Calculated properties

According to DFT (r2SCAN), a Zn atom (bonded to 4 O; 3.26 Å from the defect) at an O vacancy (charge 0; the missing O was bonded to 2 In and 1 Ga; nearest metals Ga at 1.8 Å, In at 1.8 Å, In at 2.7 Å, Ga at 2.9 Å and Zn at 3.3 Å) in amorphous InGaZnO4 of low density (5.53 g/cm³) (remark: such values missed their lab check; a learned potential made the glass) has a quadrupole coupling C_Q of ⁶⁷Zn of 21.7 MHz and a field-gradient asymmetry η of 0.61.